DFT results

- interstitial N at the coincidence interface of Al-terminated θ-CuAl2(001) with two sheets of graphene, solute density one per 1.08 nm², 3:20 coincidence cell, 15° rotation, graphene strained by 3.5% and -0.4%: r²SCAN+rVV10 (remark: not checked against measurements; an idealized interface, with no sites tried inside the graphene) segregation energy at the most stable site, relative to an interstitial site in bulk CuAl₂ (negative = favourable) 0.09 eV